Calculated properties

optB88-vdW//rev-vdW-DF2 gives the reaction Mo((CH3)3CN)2(N(CH3)2)(NH2)* → Mo((CH3)3CN)2(N(CH3)2)(NH)* + H* on Mo/N-terminated β-Mo2N(001) (remark: the same calculation in rev-vdW-DF2 missed its lab check; the program warned about an electronic state) an activation energy from the adsorbed reactant of 1.47 eV.

rev-vdW-DF2 predicts that the decomposition of surface-bound CH2C(CH2)CHO to surface-bound CH2C(CH2)CO and hydrogen adatom on Ru(0001) (remark: this method missed its lab check) has an activation energy from the adsorbed reactant of 0.33 eV.

optB88-vdW//rev-vdW-DF2 gives the reaction CH3CH(CH3)NC(CH3)O* → CH3CH(CH2)NC(CH3)O* + H* on Co(0001) (remark: the same calculation in rev-vdW-DF2 missed its lab check) an activation energy from the adsorbed reactant of 0.86 eV.

rev-vdW-DF2 predicts that dissociation of adsorbed SiBrCl into SiBr* and Cl* on Si-terminated t-WSi2(112) (tetragonal) (remark: this method missed its lab check) has an activation energy from the adsorbed reactant of 0.29 eV.

optB88-vdW//rev-vdW-DF2 gives CHNCH* → HCN* + CH* on Al/Co-terminated CoAl(110) (remark: the same calculation in rev-vdW-DF2 missed its lab check) an activation energy from the adsorbed reactant of 0.56 eV.

r2SCAN+rVV10//rev-vdW-DF2 gives the reaction Ti(N(CH3)2)2(NH3)* → Ti(N(CH3)2)2(NH2)* + H* on N/Ti-terminated TiN(100) (remark: the same calculation in rev-vdW-DF2 missed its lab check; the barrier may be too low, as DFT didn't follow the whole path) an activation energy from the adsorbed reactant of 0.45 eV.

RPBE//rev-vdW-DF2 gives the reaction cyclo[CCHCHCHCH]* → cyclo[CCCHCHCH]* + H* on Si-terminated C49-TiSi2(021) (axes a < c < b) an activation energy from the adsorbed reactant of 0.07 eV.

optB88-vdW//rev-vdW-DF2 gives the reaction cyclo[CCCHCHCH]* → CHCHCHCC* on Al-terminated Al3Ta(110) (remark: the same calculation in rev-vdW-DF2 missed its lab check) an activation energy from the adsorbed reactant of 1.41 eV.

r2SCAN+rVV10//rev-vdW-DF2 predicts that the reaction Ti(CH3CH(CH3)O)4* → Ti(CH3CH(CH3)O)3(CH3C(CH3)O)* + H* on Al-terminated Al3Ti(110) precovered with 5.9 CH3 per nm² (surface cell area 1.87 nm²) (remark: the same calculation in rev-vdW-DF2 missed its lab check on clean surfaces' barriers; an adsorbed state may be short-lived; the barrier may be too low, as DFT didn't follow the whole path) has an activation energy from the adsorbed reactant of 1.30 eV.

r2SCAN+rVV10//rev-vdW-DF2 gives the surface reaction Al(N(CH3)2)3Cl(ads) → Al(N(CH3)2)2Cl(ads) + N(CH3)2(ads) on Al3Sc(111) with mixed Al/Sc termination (remark: the same calculation in rev-vdW-DF2 missed its lab check) an activation energy from the adsorbed reactant of 0.61 eV.

RPBE//rev-vdW-DF2 predicts that the decomposition of surface-bound CCCHCHCCHO to surface-bound CCCHCHCCO and hydrogen adatom on Mo(111) has an activation energy from the adsorbed reactant of 0.41 eV.

rev-vdW-DF2 predicts that cyclo[CH2CH2CH2CHCHCH]* → chd* + H* on Cu(111) (chd: 1,3-cyclohexadiene) (remark: this method missed its lab check) has an activation energy from the adsorbed reactant of 0.87 eV.

rev-vdW-DF2 gives splitting of chemisorbed SiClOH into adsorbed SiOH and a chlorine adatom on Si-terminated Mo3Si(110) (remark: this method missed its lab check) an activation energy from the adsorbed reactant of 0.37 eV.

r2SCAN+rVV10//rev-vdW-DF2 gives the reaction SiH2Cl2* → SiH2Cl* + Cl* on Ni/Si-terminated NiSi(111) precovered with 1.9 acac per nm² (1.54 nm² cell, acac: acetylacetonate) (remark: the same calculation in rev-vdW-DF2 missed its lab check on clean surfaces' barriers) an activation energy from the adsorbed reactant of 0.14 eV, an activation barrier for the back reaction starting from separately adsorbed products of 1.28 eV and an energy of the activated complex relative to the reactant in the gas phase of -0.52 eV.

rev-vdW-DF2 gives scission of surface-bound CH3NC(CH3)NCH2 into surface-bound CH3CNCH3 and CH2N on the Al termination of θ-CuAl2(001) (remark: this method missed its lab check) an activation energy from the adsorbed reactant of 0.97 eV and an energy of the activated complex relative to the reactant in the gas phase of -2.50 eV.

RPBE//rev-vdW-DF2 gives the bond-breaking step CH2C(O)CHC(CH2)O* → CH2C(O)CHC(CH)O* + hydrogen adatom on rhodium (111) with a preadsorbed CO density of 6.0 nm⁻² (surface cell area 1.01 nm²) an activation energy from the adsorbed reactant of 1.21 eV, an activation barrier for the back reaction starting from separately adsorbed products of 0.97 eV and a ΔΔE_TS (covered − clean, each vs. gas phase) of 1.24 eV.

RPBE//rev-vdW-DF2 predicts that the dissociation of CH2C* into CHC* and H* on the Si-terminated HfSi(210) surface (lattice parameters b < c < a) has an activation energy from the adsorbed reactant of 1.21 eV.

rev-vdW-DF2 predicts that the reaction Al(C2H5)2(acac)* → Al(C2H5)2* + acac* on Al-terminated RuAl(100) (acac: acetylacetonate) (remark: this method missed its lab check; only an estimate, as no saddle converged) has an activation energy from the adsorbed reactant of 1.90 eV and an energy of the activated complex relative to the reactant in the gas phase of -0.82 eV.

r2SCAN+rVV10//rev-vdW-DF2 predicts that the reaction CH3N(CH2)CHCHN(CH3)CH3* → CH3N(CH2)CHCHN(CH2)CH3* + H* on Ni-terminated δ-Ni2Si(100) (axes b < a < c) (remark: the same calculation in rev-vdW-DF2 missed its lab check) has an activation energy from the adsorbed reactant of 0.58 eV.

rev-vdW-DF2 predicts that the reaction CH2CNH* → CH2CN* + H* on Si-terminated NiSi2(111) (remark: this method missed its lab check) has an activation energy from the adsorbed reactant of 1.57 eV and an energy of the activated complex relative to the reactant in the gas phase of -0.45 eV.

optB88-vdW//rev-vdW-DF2 predicts that the reaction Ti(N(CH3)2)3(Cp)* → Ti(N(CH3)2)2(Cp)* + N(CH3)2* on Al-terminated γ-TiAl(110) (remark: the same calculation in rev-vdW-DF2 missed its lab check) has an activation energy from the adsorbed reactant of 0.68 eV and an energy of the activated complex relative to the reactant in the gas phase of -0.51 eV.

rev-vdW-DF2 predicts that the reaction CHNH2* → CNH2* + H* on Si-terminated TiSi(210) (axes b < c < a) (remark: this method missed its lab check) has an activation energy from the adsorbed reactant of 0.94 eV.

rev-vdW-DF2 predicts that NO* → N* + O* on W(110) (remark: this method missed its lab check; the saddle has no imaginary mode on a rigid slab; the saddle is mainly another motion than the bond's breaking) has an activation energy from the adsorbed reactant of 0.01 eV.

RPBE//rev-vdW-DF2 gives the reaction AlCpI* → AlI* + (Cp)* on Al/Rh-terminated RhAl(110) an activation energy from the adsorbed reactant of 0.20 eV.